Calculated properties

compound & symmetry & case & theory & remark & result \\
\hline
the reaction TaH* + H* → Ta* + H2* on Si-terminated TaSi2(10-12) & - & - & optB88-vdW//rev-vdW-DF2 & this method puts whole depositions too far uphill; the surface itself rearranges & ΔE$_{rxn}$ (species adsorbed separately) 0.88 eV \\
subsurface N migration toward the (111) surface of Cu & - & 2.0 N nm⁻², initial state: lowest-energy site 2.15–4.3 Å deep, final state: lowest-energy site ≤ 2.15 Å deep & r2SCAN+rVV10 on rescaled rev-vdW-DF2 geometries & - & ZPE-uncorrected overall barrier 1.60 eV \\
tetragonal (P42/nmc) ZrO2 with Ce on 12.5% of the cation sites & - & clamped to the polar phase's (001) plane at -2% biaxial strain, in its own lowest orientation, one quasi-random Zr28Ce4O64 cell & GGA-PBEsol & not checked against measurements & average high-frequency dielectric constant ε$_∞$ 5.91 \\
ruthenium interstitial in amorphous La$_2$Si$_2$O$_7$ & - & in charge state +2, mean value across supercells & r2SCAN+rVV10 on r2SCAN geometries & not checked against measurements; a learned potential made the glass & energy barrier to migrate 10 Å from the most stable site 2.81 eV \\
reaction N(CH3)2* + HI* → HN(CH3)2* + I* on Mo(110) & - & - & optB88-vdW//rev-vdW-DF2 & the same calculation in rev-vdW-DF2 missed its lab check; probably too high; no saddle, as the path falls straight to the products & maximum energy along the proposed reaction path, relative to the separately adsorbed reactants 0.63 eV \\
wurtzite AlN doped with 20.8% Sc on the cation sites & - & σ = 0, monodomain, single SQS configuration, Al$_{38}$Sc$_{10}$N$_{48}$ & HSE & - & piezoelectric strain constant d$_{33}$ 11.9 pm/V; piezoelectric strain constant d$_{31}$ -4.5 pm/V; piezoelectric strain constant d$_{15}$ -2.6 pm/V; substrate-clamped piezoelectric response d33,f along c 7.69 pm/V \\
lead interstitial in hydrogenated SiCN glass, 39 at.% hydrogen & - & total cell charge +2, mean over cells of the lowest-energy site & r²SCAN & the glass is a bond-switching model & net Bader charge of Pb 1.19 e; M$_{tot}$ 0 μ_B \\
amorphous SiO$_2$ with 4.1×10¹⁴ OH/cm² & - & reaction MoF6 → MoF5* + F* at a full inhibitor layer of trimethoxy(propyl)silane (bound by Si(nPr)(OMe)3 + H* → SiC5H13O2* + CH4O; 2.8 per nm²), 1.45 nm² surface unit cell, gas-phase pressure of 10 Pa & transition-state theory on HSE06-D3(BJ)//r2SCAN+rVV10 & not checked against measurements; an inhibitor lifts off the surface, over an unknown barrier; an unconfirmed saddle; includes a rearrangement of the surface; one patch of a glass that a learned potential made; the slab has a lower form; with estimated vibrations & base-10 logarithm of the unimolecular rate constant from the adsorbed state in s⁻¹ at 400 °C 0.1 \\
interstitial O in a TaC(001)/m-HfO$_2$(001)/TaC(001) stack & - & distance to the outermost electrode plane 2.6 Å, interface 1, sheet density 7.5×10¹³ cm⁻² & LAK & one site in one model; the defect moves or rebonds away from this site; includes a wider rearrangement of the stack; only its sign was checked against measurements & electron barrier shift (positive for an increase in effective work function) 0.33 eV \\
ferroelectric orthorhombic (Pca2_1) Hf$_{0.5}$Zr$_{0.5}$O$_2$ (001) film sandwiched between short-circuited SrO-terminated SrVO$_3$(001) electrodes & - & 8 cation planes thick, ordered alloy, cubic perovskite SrVO3 strained to fit the film, abrupt single-domain model, polarization counted from cubic fluorite & RPBE on r2SCAN+rVV10 geometries & the same calculation in r2SCAN+rVV10 missed its lab check; the electrode is strained by up to 6.8%; sensitive to spin; includes any change in the interface's bonding & electron barrier change ΔΦ$_n$ upon polarization switching (away from the electrode minus toward it) -0.37 eV \\
ZnCu$_2$Zr$_3$ & Fd$\bar{3}$m & at the r2SCAN equilibrium geometry & HSE06 + Boltzmann transport with a constant mean free path & the same calculation in r2SCAN missed its lab check & single-band carrier concentration at 295 K from the absolute value of the mean R$_H$ 3.03 ×10²² cm⁻³; Hall mobility μ$_H$ at 295 K per nanometer of mean free path 1.14 cm²/Vs \\
Cu(hfac)(vtms) adsorbed on Al-terminated θ-CuAl2(001) precovered with 15.9 Al per nm² & - & 1.83 nm² cell, hfac: hexafluoroacetylacetonate, vtms: vinyltrimethylsilane, SiC5H12 & RPBE//rev-vdW-DF2 & the same calculation in rev-vdW-DF2 missed its lab check on clean surfaces; the surface itself rearranges; a bond is so stretched that an adsorbate may be little more than its pieces; an adsorbed state may be short-lived; it may split as it lands & adsorption energy, with more negative values meaning stronger binding -0.52 eV; shift in adsorption energy vs. the clean surface (positive if weaker) 0.72 eV \\